C₆H₈Cl₆Cu₂N₄ [P1̄], under biaxial strain of -0.8% in the (001) plane / rVV10 (remark: not the ground state; doubtful: the gap is so narrow that the bands may be inverted) / electron effective mass m*: 2.63 m₀
GeS₂ [P4₂/nmc], under an applied pressure of 1 GPa / r2SCAN+D3(BJ) / electron effective mass m*: 0.24 m₀
Al₆Se₅S [P3m1], under an applied pressure of 1 GPa / PBEsol+D3(BJ) / electron effective mass m*: 0.44 m₀
C₈H₈O₂Se₂ [P1̄], lattice parameters set to C₈H₈O₂S₂ values / rVV10 / electron effective mass m*: 1.21 m₀
Ba₃ZrTi₂O₉ [Amm2], under biaxial strain of +0.5% in the (001) plane / AK13 / electron effective mass m*: 0.95 m₀
Mo₃WTe₈ [Imm2], under uniaxial strain of -2.4% in the [100] direction / r2SCAN+rVV10 (remark: doubtful) / electron effective mass m*: 0.48 m₀
Mg3Zn4Se7 [R3m] / DFT (PBEsol) / electron effective mass m*: 0.13 m₀
AgGaS2 [R-3m], +2.25% shear strain between [11-20] and [1-100] / DFT (PBEsol) / electron effective mass m*: 0.30 m₀
Sr₁₀N₄SeS₃ [P1] / MS0 / electron effective mass m*: 0.33 m₀
Li₂ZnSiS₂Te₂ [C2] / DFT (PBEsol) (remark: doubtful) / electron effective mass m*: 0.32 m₀
TlLiHgTe₂ [I4̄m2] / hybrid DFT (HSE06) (remark: doubtful) / electron effective mass m*: 0.46 m₀
YBiO₄ [I4₁/amd] / LDA+U / electron effective mass m*: 0.19 m₀